1. amorphous InGaZnO4, In atom (bonded to 4 O; 3.33 Å from the defect) at an O vacancy holding one H (charge +1; as H on metal; the missing O was bonded to 2 Ga and 1 Zn; nearest metals Ga at 1.8 Å, Zn at 2.0 Å, Ga at 2.8 Å, Zn at 3.2 Å and In at 3.3 Å): HSE06 on r2SCAN geometries (remark: such values missed their lab check, which had only other elements; a learned potential made the glass) C_Q (e²qQ/h) of ¹¹⁵In 214 MHz
2. wz-Al0.67Sc0.33N with a cation-site Ga concentration of 25%, 0 GPa, Al20Sc16Ga12N48 quasirandom supercell, single configuration, one polar domain: DFT-PBEsol (remark: not checked against measurements) elastic constant C11 287 GPa, elastic constant C12 144 GPa, elastic constant C13 127 GPa, elastic constant C33 203 GPa, elastic constant C44 86 GPa
3. β-ZrF4 (100) facet, reaction Zr* + 4 F* + 4 Zn(C2H5)2(g) → Zr vacancy + Zr(C2H5)4(g) + 4 ZnF(C2H5)(g) at a top Zr atom (originally bonded to 6 F), simulation cell with a 1.54 nm² cross-section parallel to the surface: r2SCAN+rVV10 (remark: this method missed its lab check on which materials etch) ΔE_overall per atom removed 8.47 eV
4. Al5Mo (R-3c), Mo on Al's site paired with one Al vacancy: DFT-r2SCAN (remark: not checked against measurements) E_bind for Al vacancy and Mo on Al's site (positive means attraction) 0.04 eV
5. amorphous In2O3 (a-In2O3), O atom (of a hydroxyl; neighbours In at 2.14 Å (which has 5 O), In at 2.25 Å (6 O); H at 0.989 Å; 0.99 Å from the defect) at interstitial H (charge +1; as a hydroxyl; nearest metals In at 2.7 Å, In at 2.7 Å, In at 2.8 Å, In at 3.1 Å and In at 3.3 Å): r2SCAN with half a core hole (remark: such values missed their lab check; a learned potential made the glass; includes a lasting rearrangement of the glass) O K-edge onset energy relative to that of the same atom in the defect-free cell 2.02 eV, O K-edge NEXAFS centroid shift referenced to the same atom without the defect 1.72 eV
6. c-elemental silicon, vacancy neighboring a germanium substitutional, spin-polarized, total moment 0 μB at charge state 0 and 1 μB at charge state -1, not the lowest-energy structure but a metastable one at charge state -1: DFT-r2SCAN (remark: the spin is unsure; the carrier changes its orbital on the way; from an extrapolated curve; such barriers missed their lab check, and real ones can be far lower) classical barrier to electron trapping by the defect in charge state 0, from configuration-coordinate curves 0.02 eV
7. AlHBr2(ads) → AlBr2(ads) + H(ads) on the W(110) surface: r2SCAN+rVV10//rev-vdW-DF2 (remark: the same calculation in rev-vdW-DF2 missed its lab check) forward activation barrier from the adsorbed reactant 0.19 eV, E_a,app (from the gas-phase reactant) -3.18 eV
8. gaseous Ru(CO)4(PH3), name: tetracarbonyl(phosphine)ruthenium: PBE0-D3(BJ)//ωB97X-D3(BJ) (remark: not checked against measurements; the ion is at best metastable) adiabatic electron affinity (AEA) 0.52 eV, first VDE of the corresponding monoanion 1.77 eV
9. single Ge atom adsorbed on free-standing puckered GeSe monolayer: DFT-HSE06 (remark: the same atoms are lower as another defect; not checked against measurements) binding energy of the free neutral atom to the sheet (positive if bound) 2.16 eV
10. monoclinic HfO2 (P21/c), Sn on Hf's site, net spin 1 μB at charge -1 and 0 μB at charge -2: DD-r2SCAN (remark: one charge is never the lowest (negative U); such values missed their lab check) vertical optical emission energy, conduction band to defect, charge -1 before capture 0.52 eV, vertical optical transition energy for electron ionization at q = -2 2.93 eV
11. gas-phase abstraction CuI + H → Cu + HI: transition-state theory with Eckart tunneling on PBE0-D3(BJ)//ωB97X-D3(BJ) (remark: not checked against measurements; in ωB97M-V at 300 °C it's limited by collisions, so only an upper bound; overstated, as the saddle lies below the reactants; the pair may be trapped as a complex) log10 k_HPL at 100 °C (k in cm³/molecule/s) -8.7, log10 k_HPL at 200 °C (k in cm³/molecule/s) -8.6, log10 k_HPL at 300 °C (k in cm³/molecule/s) -8.6, log10 k_HPL at 400 °C (k in cm³/molecule/s) -8.6
12. surface step NH3* + Cl* → NH2* + HCl* on an Rh(111) slab carrying 4.0 preadsorbed Cl atoms per nm², 1.01 nm² of surface per periodic cell: r2SCAN+rVV10//rev-vdW-DF2 (remark: not checked against measurements; an adsorbed state may be short-lived; the slab's lower magnetic state isn't used) reaction energy with each species adsorbed separately 1.58 eV